[r2SCAN meta-GGA] monoclinic B₄La₂Ni₅ (space group C2/m, #12), (001) surface plane, top layer a half layer of Ni, then La: surface relaxation Δz of the outer Ni atoms (relative to the slab center, outward positive) = -0.23 Å
[r2SCAN meta-GGA] monoclinic MnO₆ReSr₂ (space group P2₁/c, #14), (101̄) surface plane, top layer O, then O and O: surface relaxation Δz of the outer O atoms (relative to the slab center, outward positive) = -0.23 Å
[r2SCAN meta-GGA] orthorhombic europium digermanide (space group Cmmm, #65), (111) surface plane, top layer Ge, then Eu: surface relaxation Δz of the outer Ge atoms (relative to the slab center, outward positive) = -0.08 Å
[r2SCAN+rVV10] orthorhombic BrDyS (space group Pmmn, #59), (013) surface plane, top layer Br, then Dy, Br, 2 S, Dy and Br: surface relaxation Δz of the outer Br atoms (relative to the slab center, outward positive) = 0.02 Å
[r2SCAN meta-GGA] rhombohedral Ca₂GePd₃ (space group R3̄m, #166), (011̄2) surface plane, top layer a half layer of PdGe, then Ca: surface relaxation Δz of the outer Ge atoms (relative to the slab center, outward positive) = -0.25 Å, surface relaxation Δz of the outer Pd atoms (relative to the slab center, outward positive) = -0.16 Å
[r2SCAN meta-GGA] trigonal lanthanum oxyselenide (space group P3̄m1, #164), (101̄0) surface plane, top layer a half layer of Se, then LaO: surface relaxation Δz of the outer Se atoms (relative to the slab center, outward positive) = 0.07 Å
[r2SCAN meta-GGA] o-B₁₂C₂Mg, (010) surface plane, top layer a half layer of Mg, then BC: surface relaxation Δz of the outer Mg atoms (relative to the slab center, outward positive) = -0.18 Å
[r2SCAN meta-GGA] orthorhombic EuNi₂P₄ (space group Fddd, #70), (010) surface plane, top layer 2 P, then EuNi₂: surface relaxation Δz of the outer P atoms (relative to the slab center, outward positive) = 0.07 Å
[r2SCAN meta-GGA] monoclinic lanthanum oxyorthosilicate (space group C2/c, #15), (101̄) surface plane, top layer a half layer of O, then O: surface relaxation Δz of the outer O atoms (relative to the slab center, outward positive) = -0.21 Å
[r2SCAN meta-GGA] Ag5(PO4)Te (space group P4/nmm), (101) surface, ending in 2 O over O: surface relaxation Δz of the outer O atoms (relative to the slab center, outward positive) = -0.12 Å
[r2SCAN+rVV10] monoclinic HgRbSbSe₃ (space group P2₁/c, #14), (010) surface plane, top layer Rb (out of RbSe), then a half layer of Hg, Se (out of RbSe) and 2 Se: surface relaxation Δz of the outer Rb atoms (relative to the slab center, outward positive) = -0.47 Å
[r2SCAN meta-GGA] Ti4SnS8 (space group R-3m), (0001) surface, ending in half a plane of Sn over 4 S: surface relaxation Δz of the outer Sn atoms (relative to the slab center, outward positive) = -0.35 Å
[r2SCAN meta-GGA] sphene (calcium titanium silicate) (space group C2/c, #15), (100) surface plane, top layer O, then O and CaTiSiO: surface relaxation Δz of the outer O atoms (relative to the slab center, outward positive) = -0.16 Å
[r2SCAN meta-GGA] Fe2VSi (space group Fm-3m), (100) surface, ending in half a plane of Fe over VSi: surface relaxation Δz of the outer Fe atoms (relative to the slab center, outward positive) = -0.05 Å
[r2SCAN meta-GGA] tetragonal BaP₄Pd₂ (space group I4/mmm, #139), (110) surface plane, top layer a half layer of Ba, then 2 P: surface relaxation Δz of the outer Ba atoms (relative to the slab center, outward positive) = -0.54 Å
[r2SCAN meta-GGA] rhombohedral copper hydrogen phosphate (space group R3̄, #148), (022̄1) surface plane, top layer O (out of CuO), then H, 3 O, P, Cu (out of CuO), O, O, HPO, CuO, Cu, HPO, O, 2 O, 2 O, O, HPO, Cu, CuO, HPO, O, O and CuO: surface relaxation Δz of the outer O atoms (relative to the slab center, outward positive) = -1.14 Å